First-principles data

Q: What does optB88-vdW//r2SCAN+rVV10 give for tricarbonyl(trimethylenemethane)ruthenium adsorbed on a full inhibitor layer of butyl(dimethylamino)dimethylsilane (bound by SiMe2(nBu)(NMe2) → SiC8H20N* + ½ H2; 1.9 per nm²), less one molecule per cell, on bare Ru(0001) (1.57 nm² cell) (remark: not checked against measurements)?
A: The E_ads of the molecule (negative = bound) is -3.26 eV.